Formula & Symmetry & Method & Formation enthalpy [eV/atom] \\
\hline
Ba$_{2}$BiTaO$_{6}$ & #123 & LDA & -2.7 \\
SnSiC$_{2}$ & #156 & MACE-MPA-0 (machine-learned potential) & 0.9 \\